- Si substituting for Co at the asymmetric 61.9° grain boundary (1 -5 5)/(-7 -1 1) (Σ17) in fluorite CoSi2, 7.93 antisite defects per nm², lowest-energy structure found: r2SCAN meta-GGA (remark: not checked against measurements; a lower structure may exist; may depend on the cell's size) total segregation energy divided by the number of antisite atoms (from substitutional sites in bulk CoSi<sub>2</sub>, negative if bound) -0.21 eV